- CCHCO adsorbed on the Ir(100) surface: rev-vdW-DF2 shortest adsorbate-to-substrate C–Ir bond distance 1.95 angstrom, longest C-C bond length in the adsorbate 1.49 angstrom, d_C–H of the adsorbed species 1.10 angstrom, d_C–O of the adsorbed species 1.20 angstrom